At the PBEsol level, a Zr-on-Ca substitution in orthorhombic Ca2Ge3Pd4Si in C222, #21 (1 out of 6) (remark: doubtful) shows a substitution energy E_sub of 0.69 eV.

At the TASK level, the (10-11) facet of 2H-silicon (film thickness: 7.3 Å, termination: H) shows a conduction band minimum below the vacuum level of 3.28 eV.